rigid-ion Morse (force field) predicts that MgO₃Zn₂ (I-4m2) (P = 10 GPa) has a mean atomic volume of 11.1 Å3/atom. LDA predicts that BaCaBiBr (R-3m) has a formation enthalpy of -1.69 eV atom⁻¹. r2SCAN gives KLiSe₂Zn (I-4m2) a theoretical VBM–CBM gap of 2.43 eV. HSE06 predicts that Ag₄Rh (I4/m) has a DOS within ~0.4 eV of EF of 0.314 states/eV per atom, a Voigt–Reuss–Hill shear modulus of 38.40 GPa, a Young's modulus (Voigt–Reuss–Hill average) of 103.5 GPa, a single-crystal elastic constant C11 of 155.2 GPa, a single-crystal elastic constant C12 of 82.78 GPa and a single-crystal elastic constant C13 of 99.05 GPa.